Computed values

crystal; space group; method; ΔE(VB1–VB2) [eV]
Ga2TeSe2; Cc; r²SCAN+rVV10; 0.76
Li2BaAsH; Cmcm; DFT-r2SCAN; 0.09
K4Tb3TmSe8; R-3m; r²SCAN+rVV10; 0.00
TlGaP2S7; C2; DFT-r2SCAN; 0.17
C6H13N3O2S; P-1; r²SCAN+rVV10; 0.08
Na5P3O10; C2/c; DFT-r2SCAN; 0.00
PdSi3P4; I-42m; DFT-r2SCAN; 0.00
K3NdP2S8; P21/c; r²SCAN+rVV10; 0.00